Simulation summary

According to r²SCAN + spin-orbit coupling, rhombohedral As<sub>5</sub>Fe<sub>12</sub> (R32, no. 155) has a magnetocrystalline anisotropy coefficient of -0.11 MJ/m³ and a magnetocrystalline anisotropy energy of -0.012 meV per magnetic atom. According to r²SCAN + spin-orbit coupling, rhombohedral CuFe<sub>6</sub>Pd<sub>12</sub> (R-3, no. 148) has an orbital moment per Fe atom (M ∥ c) of 0.052 μB and an orbital magnetic moment of iron with spins along the a axis of 0.061 μB. According to r²SCAN + spin-orbit coupling, electrons in monoclinic Ba<sub>3</sub>Ca<sub>2</sub>N<sub>6</sub>Si<sub>2</sub> (C2/c, no. 15) has a maximum S²σ/τ at 600 K of 8.4 ×10¹⁰ W/(m K² s) and a maximum S²σ/τ at 900 K of 14 ×10¹⁰ W/(m K² s). According to r²SCAN + spin-orbit coupling, Ag3SnP7 (P21/m) (remark: The undoped crystal's own electrons and holes change the coefficient by 10 μV/K or more up to 10¹⁸ per cm³ at 600 K and up to 10¹⁹ at 900 K, and the second set's often at heavier doping and lower temperature too. Those values hang on the gap, and on giving electrons and holes the same relaxation time. r2SCAN usually makes a gap too narrow. HSE06 gives these bands a gap of 1.09 eV) has an intrinsic charge-carrier density (n<sub>i</sub>, 300 K) of 2.8e+13 cm⁻³. According to r²SCAN, the 193Ir Mössbauer spectrum of monoclinic Ca<sub>2</sub>GaIrO<sub>6</sub> (P2<sub>1</sub>/c, no. 14) has an Ir quadrupole splitting of 3.41 mm/s, a main component V<sub>zz</sub> of the EFG tensor at Ir of 22.0 ×10²¹ V/m² and an EFG asymmetry parameter η at the Ir site of 0.19. According to r²SCAN with HSE06 band edges, the point defect N<sub>i</sub> in orthorhombic Hf<sub>2</sub>N<sub>2</sub>S (Immm, no. 71) has a (-/3-) defect level below the bottom of the conduction band of 0.41 eV. At the r²SCAN level, KOsF8 (P4/nmm) shows an absolute value of the nuclear quadrupole coupling constant of osmium of 403 MHz and a position of the highest-frequency peak in the osmium NQR spectrum of 201 MHz. At the r²SCAN level, K3Lu(PO4)2 (P21/m) (at 300 K) shows a % of heat-carrying phonon scattering from 4ph processes of 13 and a tunnelling contribution as a percentage of thermal conductivity of 25.